Simulation summary

DFT-PBEsol gives halite-structure MgO with 1 Sc on the Mg sublattice and 1 N on the O sublattice, 16 formula units per cell (most stable of the configurations tested, unstressed I4mm structure) (remark: not checked against measurements) a lowest non-acoustic phonon frequency at the gamma point (32-atom cell, LO-TO splitting omitted) of 230 cm-1 and a highest Γ-point optical phonon frequency (32-atom cell, without LO-TO splitting) of 701 cm-1.

DFT-PBEsol predicts that (Ba, Hf) co-substituted perovskite SrTiO3 (4 Ba on Sr sites and 4 Hf on Ti sites per 8 formula units) (one quasirandom cell, free-standing (stress-free), SG Cc (No. 9)) (remark: not checked against measurements) has a lowest non-acoustic phonon frequency at the gamma point (40-atom cell, LO-TO splitting omitted) of 65 cm-1 and a highest Γ-point optical phonon frequency (40-atom cell, without LO-TO splitting) of 843 cm-1.

DFT-PBEsol predicts that perovskite SrZrO3 with 6 Zr replaced by Hf in a supercell of 8 formula units (single SQS, zero stress, space group P21/m) (remark: not checked against measurements) has a lowest non-acoustic phonon frequency at the gamma point (40-atom cell, LO-TO splitting omitted) of 67 cm-1 and a highest Γ-point optical phonon frequency (40-atom cell, without LO-TO splitting) of 802 cm-1.

DFT-PBEsol predicts that (Sc, Sb) co-doped rutile TiO2 with 1 Sc and 1 Sb on Ti sites in 16 formula units (lowest-energy supercell configuration found, free of stress, orthorhombic Fmm2) (remark: not checked against measurements) has a lowest non-acoustic phonon frequency at the gamma point (48-atom cell, LO-TO splitting omitted) of 30 cm-1 and a highest Γ-point optical phonon frequency (48-atom cell, without LO-TO splitting) of 798 cm-1.

DFT-PBEsol gives perovskite CaTiO3 with 4 Pb for Ca in 8 formula units (one quasi-random cell, stress-free, space group P42mc) (remark: not checked against measurements; functionals give different forms of the perovskite cell) a lowest non-acoustic phonon frequency at the gamma point (40-atom cell, LO-TO splitting omitted) of 51 cm-1 and a highest Γ-point optical phonon frequency (40-atom cell, without LO-TO splitting) of 839 cm-1.

DFT-PBEsol predicts that a (111) superlattice of perovskite SrTiO3 and BaZrO3 (2 and 2 cation planes in turn, stress-free, space group P1) (remark: not checked against measurements) has a lowest non-acoustic phonon frequency at the gamma point (40-atom cell, LO-TO splitting omitted) of 32 cm-1 and a highest Γ-point optical phonon frequency (40-atom cell, without LO-TO splitting) of 814 cm-1.

DFT-PBEsol predicts that TiO2 in the rutile structure with In on 2 of the Ti sites and H on 2 of the interstitial sites in 8 formula units (most stable configuration found, stress-free, Pm symmetry) (remark: not checked against measurements) has a lowest non-acoustic phonon frequency at the gamma point (26-atom cell, LO-TO splitting omitted) of 72 cm-1 and a highest Γ-point optical phonon frequency (26-atom cell, without LO-TO splitting) of 3232 cm-1.

DFT-PBEsol predicts that yttrium- and tungsten-doped TiO2 anatase (2 Y and 1 W in place of titanium in 16 formula units) (most stable configuration found, fully relaxed cell, P1 symmetry) (remark: not checked against measurements) has a lowest non-acoustic phonon frequency at the gamma point (48-atom cell, LO-TO splitting omitted) of 56 cm-1 and a highest Γ-point optical phonon frequency (48-atom cell, without LO-TO splitting) of 936 cm-1.